DFT results

## Na4ScPa3Se8 [R-3m]
r2SCAN+rVV10 results
sizes of spin moments (with spin-orbit coupling, Sc): 0.20 μB
sizes of spin moments (with spin-orbit coupling, Pa): 1.20 μB

## FeRuPtGa [F-43m]
r2SCAN results
sizes of spin moments (with spin-orbit coupling, Fe): 3.33 μB
sizes of spin moments (with spin-orbit coupling, Ru): 0.93 μB
sizes of spin moments (with spin-orbit coupling, Pt): 0.29 μB
net spin moment (with spin-orbit coupling): 4.50 μB per formula unit

## RbPuSn2Br8 [P-1]
r2SCAN+U results
sizes of spin moments (with spin-orbit coupling, Pu): 4.65 μB
net spin moment (with spin-orbit coupling): 4.86 μB per formula unit

## Na3AmF6 [P21/c]
r2SCAN results
sizes of spin moments (with spin-orbit coupling, Am): 5.18 μB
net spin moment (with spin-orbit coupling): 5.83 μB per formula unit